Calculated properties

gas-phase dissociative electron attachment e⁻ + SiMe2(SiH3) → SiMe(SiH3) + CH3⁻ by CCSD(T)//ωB97X-D3(BJ) (remark: not checked against measurements) -> thermochemical threshold at 0 K 2.75 eV
gas-phase ion-pair formation e⁻ + MoCl5(OMe2) → MoCl5⁻ + Me2O⁺ + e⁻ by B2GP-PLYP-D3(BJ)//ωB97X-D3(BJ) (remark: not checked against measurements) -> thermochemical threshold at 0 K 6.57 eV
gas-phase dissociative electron attachment e⁻ + SiMe2Br2 → SiMeBr2⁻ + CH3 by r²SCAN-D4//ωB97X-D3(BJ) (remark: not checked against measurements) -> thermochemical threshold at 0 K 1.38 eV
gas-phase ion-pair formation e⁻ + GaCl3(NMe3) → GaCl2(NMe3)⁺ + Cl⁻ + e⁻ by ωB97M-V//ωB97X-D3(BJ) (remark: not checked against measurements) -> thermochemical threshold at 0 K 7.28 eV
the gas-phase dissociative ionization e⁻ + GeH2F → GeHF⁺ + H + 2 e⁻ by B2GP-PLYP-D3(BJ)//ωB97X-D3(BJ) (remark: not checked against measurements) -> thermochemical threshold at 0 K 11.49 eV
H⁻ formation from gaseous ZnHI by electron-induced ion-pair dissociation, leaving ZnI⁺ by CCSD(T)//ωB97X-D3(BJ) (remark: not checked against measurements) -> thermochemical threshold at 0 K 10.80 eV
RuI$_{2}$(CO)⁻ + CO channel of dissociative attachment to RuI$_{2}$(CO)$_{2}$ in the gas phase by r²SCAN-D4//ωB97X-D3(BJ) (remark: not checked against measurements) -> thermochemical threshold at 0 K -1.11 eV
gas-phase EI fragmentation pathway SbO(OH)$_{2}$ + e⁻ → [SbO(OH)]⁺ + OH + 2e⁻ by ωB97M-V//ωB97X-D3(BJ) (remark: not checked against measurements) -> thermochemical threshold at 0 K 11.62 eV
gas-phase dissociative ionization e⁻ + ScCp3 → ScCp2⁺ + Cp + 2 e⁻ by ωB97M-V//ωB97X-D3(BJ) (remark: not checked against measurements) -> thermochemical threshold at 0 K 8.18 eV
gas-phase ion-pair formation e⁻ + Hf(NMe2)2(OEt) → Hf(NMe2)2⁺ + OEt⁻ + e⁻ by B2GP-PLYP-D3(BJ)//ωB97X-D3(BJ) (remark: not checked against measurements) -> thermochemical threshold at 0 K 9.11 eV
CrOCl$_{2}$⁻ + O dissociation channel of electron attachment to an isolated CrO$_{2}$Cl$_{2}$ molecule by ωB97M-V//ωB97X-D3(BJ) (remark: not checked against measurements; unsure, as CCSD(T) disagrees; the double hybrid and the other functionals disagree) -> thermochemical threshold at 0 K 0.30 eV
SnH$_{2}$⁻ + CO channel of dissociative attachment to SnH$_{2}$(CO) in the gas phase by B2GP-PLYP-D3(BJ)//ωB97X-D3(BJ) (remark: not checked against measurements) -> thermochemical threshold at 0 K -0.67 eV
gas-phase dissociative ionization e⁻ + WF5(NHMe) → WF5⁺ + NHMe + 2 e⁻ by r²SCAN-D4//ωB97X-D3(BJ) (remark: not checked against measurements) -> thermochemical threshold at 0 K 12.13 eV
gas-phase dissociative electron attachment e⁻ + SeCl(NHMe) → SeCl⁻ + NHMe by ωB97M-V//ωB97X-D3(BJ) (remark: not checked against measurements) -> thermochemical threshold at 0 K 0.06 eV
reaction Si$_{2}$H$_{3}$(g) + e⁻ → SiHSiH(g) + H⁻(g), parent molecule: disilenyl radical by CCSD(T)//ωB97X-D3(BJ) (remark: not checked against measurements) -> thermochemical threshold at 0 K 1.39 eV
gas-phase dissociative electron attachment e⁻ + ZnMe(NSi2H6) → ZnMe⁻ + NSi2H6 by r²SCAN-D4//ωB97X-D3(BJ) (remark: not checked against measurements) -> thermochemical threshold at 0 K 3.14 eV
gas-phase dissociative ionization e⁻ + Si(nPr)(OMe)2 → Si(OMe)2⁺ + nPr + 2 e⁻ by r²SCAN-D4//ωB97X-D3(BJ) (remark: not checked against measurements) -> thermochemical threshold at 0 K 9.90 eV
gas-phase dissociative ionization e⁻ + SnMeI3 → SnI3 + CH3⁺ + 2 e⁻ by CCSD(T)//ωB97X-D3(BJ) (remark: not checked against measurements) -> thermochemical threshold at 0 K 12.45 eV
gas-phase dissociative ionization e⁻ + MoCpMe → MoCp⁺ + CH3 + 2 e⁻ by B2GP-PLYP-D3(BJ)//ωB97X-D3(BJ) (remark: not checked against measurements) -> thermochemical threshold at 0 K 8.79 eV
gas-phase dissociative attachment (e + GeF(NH$_{2}$) → NH$_{2}$⁻ + GeF) by r²SCAN-D4//ωB97X-D3(BJ) (remark: not checked against measurements) -> thermochemical threshold at 0 K 3.24 eV
the gas-phase dissociative electron attachment e⁻ + AsMe2(SMe) → AsMe(SMe) + CH3⁻ by r²SCAN-D4//ωB97X-D3(BJ) (remark: not checked against measurements) -> thermochemical threshold at 0 K 2.44 eV
ZnI + Br⁺ + 2e⁻ channel in the electron ionization of gas-phase ZnBrI by PBE0-D3(BJ)//ωB97X-D3(BJ) (remark: not checked against measurements) -> thermochemical threshold at 0 K 15.50 eV
gas-phase electron-impact dissociative ionization e + COBr → CO⁺ + Br + 2e by ωB97M-V//ωB97X-D3(BJ) (remark: not checked against measurements) -> thermochemical threshold at 0 K 14.06 eV
the gas-phase dissociative electron attachment e⁻ + CoCl(NH2) → CoCl⁻ + NH2 by r²SCAN-D4//ωB97X-D3(BJ) (remark: not checked against measurements; an electronic state is unsure) -> thermochemical threshold at 0 K 1.84 eV